Computed values

Formula, Space group, Case, Method, Remark, Magnetization M [μB/atom], experiment
CuNi₂O₃, I4/mmm, -, DFT-PBE, -, 0.5, -
AlMoCo6, P4/mmm, -, DFT-PBE, -, 0.1, -
ordered Hf₀.₅Zr₀.₅VS₄, P2/m, "+2.25% shear, axes [010] and [100]", TPSS, -, 0.2, -
Tl2CrMnCl6, P4/mmm, -, RPBE, -, 0.9, -
TiCo, Pm-3m, at p = 4 GPa, RPBE, doubtful, 0.4, -
Nb2WVO8, C2/m, +1.6% biaxial strain in the (100) plane, hybrid DFT (HSE06), not the ground state, 0.1, -
CdFeTe₂, P-4m2, biaxially strained by +1% in the (001) plane, DFT-PBEsol, -, 0.0, -
MnFeP₂O₈, Pmc2₁, -, DFT (r2SCAN), -, 0.0, -
ordered Sr₀.₅Ba₀.₅RuO₃, Fm-3m, "(001)-plane biaxial strain: -4.5%, cell clamped out of plane", DFT-PBE, doubtful, 0.1, -
Fe2CoNi, P4/mmm, +2% biaxial strain in the (001) plane, DFT-PBEsol, -, 1.9, -
EuRe₄B₄, P4₂/n, -, PBE+U, -, 0.8, -
Eu₃FeO, Pm-3m, -, DFT-PBE, -, 4.7, -
Mn₂AsPS₆, -, "two-dimensional structure, biaxially strained in plane by +6%", SCAN, -, 0.8, -
NiAs-type CrTe, P6₃/mmc, "(0001)-plane biaxial strain: -3%, cell clamped out of plane", BLYP, -, 2.0, "unstrained CrTe (hexagonal pyrrhotite structure, P63/mmc): saturation moment per atom 1.2 μB (0 K)"
FePd, P-6m2, -, DFT-PBE, -, 1.6, "FePd (disordered fcc, Fm-3m): saturation moment per atom 1.5 μB (298 K, atomically disordered)"
La₂CdMoO₆, R-3, -, DFT-PBEsol, -, 0.2, -
Fe₃Co₂, I4/mmm, -, DFT-PBEsol, -, 2.3, -
Ta3NbCr2N6, Pm, spins alternating (001) planes, vdW-DF-C09, -, 0.0, -
Y₂VAs₂O₂, P-6m2, at p = 2.5 GPa, DFT-PBEsol, -, 0.3, -
MgMnNi2Cu2, Cmc21, -, DFT-PBE, -, 0.7, -
NaY₂FeO₆, R-3, uniaxial [0001] strain of +3%, mBJ, -, 0.3, -
TiPt, Pm-3m, on the lattice of HfPt, DFT-PBE, -, 0.0, -
MoCo3, Pm-3m, -, rSCAN, -, 0.3, -
MnFe2Ni9, P4/mmm, +0.5% biaxial strain in the (001) plane, DFT-PBE, -, 1.2, -